Simulation summary

GGA-PBEsol predicts that Sc4InN5 [C2/m] has a computed lowest direct bandgap of 1.312 eV.